DFT results

## fluorinated monoclinic HfO2(001), with 7.6 bridging F per nm², O atom (in C5HF6O2; bonded to C, and to Hf of the surface; one of 2 alike) of reacted hexafluoroacetylacetone (enol) (split into C5HF6O2 (on Hf) and H (on O)), coverage 0.95 per nm²
r2SCAN+rVV10 results
remark: one of several forms of this termination; the surface is metastable, as it has a lower form; other products may be lower
O–C bond length: 1.26 Å
distance from adsorbate O to the bonded surface Hf atom: 2.16 Å
z − z(top heavy atom of the adsorbate-free surface): 1.0 Å